{"compound": "CF2CCHC(CF2)OH adsorbed on θ-CuAl2(101) (Al/Cu-terminated)", "method": "rev-vdW-DF2", "closest O(ads)–Al(surf) contact [angstrom]": 2.26, "closest C(ads)–Al(surf) contact [angstrom]": 2.03, "closest C(ads)–Cu(surf) contact [angstrom]": 2.36, "O–C bond length in the adsorbate [angstrom]": 1.40, "maximum C–C bond distance in the adsorbate [angstrom]": 1.49, "d_max(C-F) within the adsorbate [angstrom]": 1.41}
{"compound": "CO2* on Al/Ru-terminated RuAl(110)", "method": "rev-vdW-DF2", "closest O(ads)–Al(surf) contact [angstrom]": 1.91, "closest O(ads)–Ru(surf) contact [angstrom]": 2.27, "closest C(ads)–Ru(surf) contact [angstrom]": 2.02, "closest C(ads)–Al(surf) contact [angstrom]": 2.53, "d_max(O-C) within the adsorbate [angstrom]": 1.37}